Computed values

wurtzite GaAs, uniaxially strained by -0.75% along [11-20] / revPBE / calculated bandgap 0.00 eV [observed: unstrained GaAs (phase not stated): band gap = 1.4 eV (cesiated surface)]
Al2CS (R3m), -1% biaxial strain in the (0001) plane / PBE / calculated bandgap 0.85 eV
PbSiF6 (#148), under biaxial strain of -1% in the (10-10) plane / HSE06@PBE / calculated bandgap 7.20 eV
ordered Hf0.25Zr0.75C (#12) / LDA / calculated bandgap 0.00 eV
ordered Sc0.25In0.25Al0.5N (#156), at p = 1.5 GPa / GW (G0W0 from PBE) / calculated bandgap 2.58 eV
LiCl (#186), applied [0001]–[11-20] shear of +1.5% / GW (G0W0 from PBE) / calculated bandgap 8.91 eV [observed: unstrained LiCl (Fm-3m): band gap = 9.33 eV]
Pb2Cu2Th (#129) / r2SCAN+SOC / calculated bandgap 0.00 eV
Bi2Al2Li3 (#12) / PBEsol / calculated bandgap 0.00 eV